At the vdW-DF2 level, Sc3Mn2PtGe3 [Amm2] (no spin) shows a volume of 17 Å³/atom.
According to PET-OMat-S+D3(BJ) (machine-learned potential), orthorhombic BaBF5 [Pmn21] (+1% biaxial strain in the (001) plane) has a volume of 14 Å³/atom.